First-principles data

Q: What does r²SCAN give for Sn substituting for Zr in Hf3ZrC2S2 (P3m1) (1 in 4)?
A: The lattice parameter a is 3.392 Å, the unit-cell edge length c is 12.23 Å, the ⟨d_NN⟩ (dopant site, 3-fold coordination) is 2.374 Å and the ΔV_atom/V_atom is 1.836 %.

Q: What does HSE give for substitutional Si on the P site in filled skutterudite ThRu4P12 (1 in 24)?
A: The calculated widest band gap in the vicinity of the Fermi level is 0.214 eV and the calculated energy separation between the highest filled and lowest empty states is 0.000 eV.

Task: estimate the MACE-MPA-0 (machine-learned potential) result for monoclinic LaZnAl (C2/m, no. 12).
Answer: average volume per atom 23.5 Å3/atom

Q: What does PBEsol+DMFT give for Ag2Co6CuIrAl6 (I4mm)?
A: The maximum long-time d-shell magnetic moment in the paramagnetic phase is 1.302 μ_B, the max. instantaneous d moment is 1.753 μ_B and the quasiparticle mass enhancement is 3.248.

Q: What does r²SCAN give for a neutral missing Cu atom in tetragonal MgCu2SbS4 (I-42m, no. 121) (32-atom cell)?
A: The mean outward relaxation of the nearest neighbours around the defect is 0.022 Å and the maximum displacement of a host atom from its unrelaxed position is 0.214 Å.

Q: What does r²SCAN give for Hf4Zr3ScAl12 (P1)?
A: The density of electronic states g(E) within roughly 0.4 eV on either side of the Fermi level is 0.540 states/eV per atom and the excess enthalpy over a mechanical mixture of C2 HfZrAl3 and C2 HfScAl3 is 3.923 meV atom⁻¹.

Task: estimate the HSE result for the (100) surface of tetragonal LaRh2P2 (I4/mmm, no. 139) (6.2 Å film).
Answer: calculated band gap 0.00 eV

Q: What does r²SCAN give for orthorhombic Mg2Sc4SnSi3 (Amm2, no. 38)?
A: The reflectance at 589 nm is 52.62 %, the n at 589 nm is 3.224, the optical extinction coefficient at a wavelength of 589 nm is 3.062, the n at 193 nm is 1.397 and the optical extinction coefficient at a wavelength of 193 nm is 2.391.

Q: What does r²SCAN give for the (110) surface of tetragonal CdGeN2 (I-42d, no. 122) (8.6 Å film)?
A: The calculated band gap is 1.15 eV.

Task: estimate the r2SCAN+D3(BJ) result for a free-standing 2D crystal of rhombohedral Sc2CF2 (R-3m, no. 166) (2 layers).
Answer: cleavage energy E_cl 0.34 J m-2

Q: What does HSE give for a neutral missing Te atom (site 2 of 7) in triclinic HgZn6Te7 (P1, no. 1) (28-atom cell)?
A: The calculated widest band gap in the vicinity of the Fermi level is 1.772 eV and the calculated energy separation between the highest filled and lowest empty states is 1.772 eV.

Task: estimate the DFT-LDA result for tetragonal IrO2 (P4_2/mnm, no. 136).
Answer: density of electronic states g(E) within roughly 0.4 eV on either side of the Fermi level 0.465 states/eV per atom

Task: estimate the M06-SX result for substitutional Hf on the Y site in rhombohedral YScSb2 (R-3m, no. 166) (1 in 7).
Answer: density of electronic states g(E) within roughly 0.4 eV on either side of the Fermi level 0.128 states/eV per atom

Q: What does r²SCAN give for a neutral Ga-on-Ge antisite in Y3RuGa3Ge2 (P31m) (27-atom cell)?
A: The density of electronic states g(E) within roughly 0.4 eV on either side of the Fermi level is 0.336 states/eV per atom.

Q: What does GGA-PBEsol give for the (100) surface of tetragonal Pt4Cu3Sn (I4/mmm, no. 139) (10.0 Å film) (remark: doubtful)?
A: The density of electronic states g(E) within roughly 0.2 eV on either side of the Fermi level is 0.513 states/eV per atom.

Task: estimate the r²SCAN result for substitutional Te on the P site (site 2 of 4) in monoclinic InAl7P4As4 (Pm, no. 6) (1 in 16).
Answer: lattice parameter a 6.937 Å, lattice parameter b 3.976 Å, unit-cell edge length c 13.08 Å, ⟨d_NN⟩ (dopant site, 4-fold coordination) 2.688 Å and ΔV_atom/V_atom 1.145 %